DFT results

Formula, Symmetry, System, Theory, D(E) averaged from about 0.4 eV below to about 0.4 eV above EF [states/eV per atom]
A15 Nb₃Sn, -, "calcium substitutional on tin (Ca_Sn), substituted fraction x = 1/8", MS-B86bl, 1.083
hexagonal Ti₅Sn₃, "P6₃/mcm, hexagonal", "bismuth substitutional on tin (Bi_Sn), substituted fraction x = 1/12", r2SCAN meta-GGA, 0.855
monoclinic VPd₆Cu₅, "C2/m, monoclinic", -, BEEF-vdW, 0.658
orthorhombic Y₂Pt₃NiGe₄, "C222, orthorhombic", "gallium substitutional on germanium (Ga_Ge) (site 2 of 3), substituted fraction x = 1/12", TM, 0.543
tetragonal LaAl₄, "I4/mmm, tetragonal", "neutral interstitial boron atom (Bᵢ), 25-site supercell", GGA-PBEsol, 0.450
tetragonal Sr₂Ir₄ZnSn₃, "P-4m2, tetragonal", "neutral iridium-on-tin antisite (Ir_Sn) (4-fold site), 30-site supercell", BEEF-vdW, 0.494
orthorhombic Ru₂PtCuAl₂, "Cmmm, orthorhombic", -, r2SCAN+SOC, 0.751
tetragonal Ti₂Pt, "I4/mmm, tetragonal", "cobalt substitutional on platinum (Co_Pt), substituted fraction x = 1/9", HSE06 hybrid DFT, 0.461
ZrTi2NiSi4, Pm, "Hf substituting for Zr, 1 in 4", HISS, 0.358
D022 TaPd₃, -, "indium substitutional on palladium (In_Pd) (site 1 of 2), substituted fraction x = 1/27", GGA-PBEsol, 0.408
Ge5Si5C2, P1, "P substituting for Si (site 5 of 5), 1 in 10", r2SCAN meta-GGA, 0.208
tetragonal Mg₆InAl, "P4/mmm, tetragonal", -, r2SCAN meta-GGA, 0.399